DFT results

According to r2SCAN+U, Ac2InMnO6 [C2/m] has an energy above hull of 37 meV/atom, a density of 8.66 g/cm³ and a formation energy with spin-orbit coupling of -2.908 eV/atom. At the r2SCAN+U shifted to the HSE06 gap level, F8In2NaW [C2/m] shows a refractive index at long wavelengths of 2.65, an electronic permittivity of 7.02, a refractive index at 589 nm of 1.12, a birefringence at long wavelengths of 1.940, a birefringence at 589 nm of 1.667 and an onset of direct absorption at 1 per μm of 1.01 eV. According to DFT (r2SCAN), Sc5Se7 [C2/m] has an elastic constant (C46) of 3.4 GPa. At the DFT (r2SCAN) level, Ag5Al2F12 [C2/m] shows a volume of 13.9 Å³/atom.